{"formula": "an O vacancy near the interface of monoclinic ZrO2(001) on amorphous SiO2", "case": "4.6 Å into the amorphous SiO2 from interface 2, at a site bonded to 2 Si", "xc": "r2SCAN", "remark": "one site in one model; a metastable level in HSE06; not converged with the cell's size; the same calculation in HSE06 missed its lab check", "transition level above valence band of monoclinic ZrO2 (+2/+1) [eV]": 2.35}